compound & symmetry & functional & result \\
\hline
MgZrPt$_{2}$Zn$_{2}$ & #164 & DFT (r2SCAN) & ⟨V$_{Bader}$⟩(Mg) 5.6 Å3; ⟨V$_{Bader}$⟩(Zr) 14.0 Å3; ⟨V$_{Bader}$⟩(Pt) 26.0 Å3; ⟨V$_{Bader}$⟩(Zn) 14.1 Å3 \\
Ba$_{3}$BiN$_{2}$ & #63 & r2SCAN+rVV10 & ⟨V$_{Bader}$⟩(Ba) 30.1 Å3; ⟨V$_{Bader}$⟩(Bi) 64.9 Å3; ⟨V$_{Bader}$⟩(N) 13.9 Å3 \\
La$_{3}$IrGa$_{3}$Ge$_{2}$ & #189 & DFT (r2SCAN) & ⟨V$_{Bader}$⟩(La) 22.4 Å3; ⟨V$_{Bader}$⟩(Ir) 25.1 Å3; ⟨V$_{Bader}$⟩(Ga) 18.7 Å3; ⟨V$_{Bader}$⟩(Ge) 26.9 Å3 \\
La$_{5}$In$_{4}$Ge & #123 & DFT (r2SCAN) & ⟨V$_{Bader}$⟩(La) 25.7 Å3; ⟨V$_{Bader}$⟩(In) 35.3 Å3; ⟨V$_{Bader}$⟩(Ge) 29.7 Å3 \\